Simulation summary

When the (100) surface of Pt2GeSi [Pmn21] (3.6 Å film) is calculated with SevenNet-0 (machine-learned potential), the surface energy is 0.97 J/m2. When the (10$\bar{1}$1) face of rhombohedral Li$_{3}$Ga$_{2}$ [R$\bar{3}$m, no. 166] (film 10.9 angstroms in thickness) is calculated with PET-OMAD-S (machine-learned potential), the surface energy is 0.76 J/m2. We ran PET-OMat-S (machine-learned potential) on the (100) face of E-phase TiNiSi (film 12.3 angstroms in thickness) and found that its surface energy is 2.51 J/m2. We ran PBEsol on the (001) face of monoclinic Nb$_{2}$Mo$_{3}$ [C2/m, no. 12] (film 13.7 angstroms in thickness) and found that its surface energy is 3.17 J/m2. We ran PBE on the (110) face of orthorhombic CoAuSi$_{2}$ [Pmc2$_{1}$, no. 26] (film 9.0 angstroms in thickness) and found that its surface energy is 1.12 J/m2. We ran PET-OMAD-S+D3(BJ) (machine-learned potential) on the (001) surface of reidite (ZrSiO4) [I41/a] (10.6 Å film) and found that its surface energy is 1.48 J/m2. When the (010) face of orthorhombic BiSeI [Pnma, no. 62] (film 8.4 angstroms in thickness) is calculated with PBEsol (remark: doubtful: it includes the strain energy of another functional's geometry), the surface energy is 0.32 J/m2. When the (0001) face of β-Sn$_{3}$N$_{4}$ (film 3.5 angstroms in thickness) is calculated with PBE+D3 (remark: doubtful: it includes the strain energy of another functional's geometry), the surface energy is 0.99 J/m2. When the (001) surface of Ru2Si [Pnma] (14.8 Å film) is calculated with PET-OMAD-S (machine-learned potential), the surface energy is 2.54 J/m2. We ran PBE+D3(BJ) on the (10$\bar{1}$0) face of trigonal HgTe [P3$_{2}$21, no. 154] (film 15.1 angstroms in thickness) (remark: doubtful: it includes the strain energy of another functional's geometry) and found that its surface energy is 0.42 J/m2. Experimentally, V (bcc, Im-3m) has a mean surface energy of 2.5 J/m². When the (110) surface of V [Im-3m] (10.5 Å film) is calculated with r2SCAN, the surface energy is 2.64 J/m2. When the (110) surface of Mg3ZnO4 [P4/mmm] (6.3 Å film) is calculated with CHGNet 0.3.0 (machine-learned potential), the surface energy is 0.74 J/m2.